Titanium replacing tantalum (Ti_Ta) in ditantalum silicide in #140 (1 in 16) was studied in DFT-HSE06, where its DOS near EF (about ±0.4 eV) equals 0.420 states/eV per atom.